Calculated properties

According to GGA-PBEsol, the hexagonal Fe2AsI (11-20) surface (No. 187) (7.5 Å thick film) has a surface energy σ of 0.54 J m-2. At the GGA-PBE level, the tetragonal In2Ni (1 0 1) surface (No. 140) (10.3 Å thick film) (remark: doubtful: it includes the strain energy of another functional's geometry) shows a surface energy σ of 0.61 J m-2. At the GGA-PBE level, the tetragonal MnCrTe2 (1 1 0) surface (No. 123) (11.5 Å thick film) shows a surface energy σ of 0.28 J m-2. According to PET-OMat-S (machine-learned potential), the orthorhombic ordered W0.6Mo0.4 (0 1 0) surface (No. 69) (6.7 Å thick film) has a surface energy σ of 3.07 J m-2. According to GGA-PBEsol, the orthorhombic In3PSb2 (0 1 0) surface (No. 44) (6.7 Å thick film) has a surface energy σ of 0.50 J m-2. At the PET-OMat-S (machine-learned potential) level, the (11-20) surface of BaYbPBr (R3m) (4.4 Å film) shows a surface energy σ of 0.48 J m-2. At the MACE-MPA-0 (machine-learned potential) level, the trigonal PtSeTe (11-20) surface (No. 156) (3.9 Å thick film) shows a surface energy σ of 0.41 J m-2. At the GGA-PBE level, the wurtzite MgTe (10-10) surface (7.9 Å thick film) shows a surface energy σ of 0.31 J m-2.